Calculated properties

Q: What does r2SCAN give for In at the Σ5 (210)[001] symmetric tilt grain boundary in bcc Mo (one solute atom per 0.89 nm²) (remark: not checked against measurements)?
A: The free-surface segregation energy, ΔE_seg^FS, relative to substitutional solute in bulk Mo, with the solute where cleavage leaves it (negative = segregation favored) is -2.18 eV.